{"formula": "anatase titanium dioxide", "case": "interstitial H (H_i) diffusion, path: the lowest for long-range travel within one plane, charge +1", "xc": "PBEsol", "remark": "a rival form or path lies close; not checked against measurements", "migration volume ΔVm = ∂Em/∂P [Å³]": 0.6, "slope of migration energy vs. tensile biaxial strain in the (001) plane [meV/%]": -36, "(∂Em/∂ε)_min over orientations, uniaxial stress along [100], tension positive [meV/%]": -32, "max. dE_m/dε over orientations (uniaxial stress ∥ [100], tensile ε > 0) [meV/%]": 2}
{"formula": "the gas-phase reaction [GaBr]2 → 2 GaBr", "xc": "a collision-limit estimate on PBE0-D3(BJ)", "remark": "not checked against measurements", "log₁₀ of the upper-bound high-pressure-limit rate coefficient in s⁻¹ at 200 °C": 8.7, "log₁₀ of the upper-bound high-pressure-limit rate coefficient in s⁻¹ at 300 °C": 10.1, "log₁₀ of the upper-bound high-pressure-limit rate coefficient in s⁻¹ at 400 °C": 11.0}